Compound, Case, Theory, Remark, Electromechanical coupling kt² [%]
wurtzite ZnS with Ca on 41.7% of the cation sites, "stress-free, one quasi-random Zn28Ca20S48 cell", DFT-LDA, not checked against measurements, 20.8
wurtzite GaN with 8.33% Be and 8.33% Hf on the cation sublattice, "cell and ions relaxed to zero stress, single Ga40Be4Hf4N48 SQS cell", r²SCAN, not checked against measurements, 2.2
wurtzite GaN with 25% Ca and 12.5% Nb on the cation sublattice, "cell and ions relaxed to zero stress, single Ga30Ca12Nb6N48 SQS cell", DFT-LDA, not checked against measurements; functionals disagree widely, 1.7
Co-substituted wurtzite ZnO (4.17% cation-site substitution), "cell and ions relaxed to zero stress, single Zn46Co2O48 SQS cell", HSE, not checked against measurements, 7.1